Computed values

## hexagonal Ga1 Ni2 Y1 [P63/mmc]
GGA-PBEsol results
formation energy: -0.57 eV/atom

## rhombohedral Cu1 P1 Sn1 Te1 [R3m]
LAK results
remark: doubtful: it includes the strain energy of another functional's geometry
formation energy: -0.11 eV/atom

## tetragonal Cd1 Cu2 S4 Si1 [I-42m]
r²SCAN results
formation energy: -0.65 eV/atom

## triclinic Ag1 F12 Ta2 [P-1]
DFT-LDA results
remark: doubtful: it includes the strain energy of another functional's geometry
formation energy: -2.96 eV/atom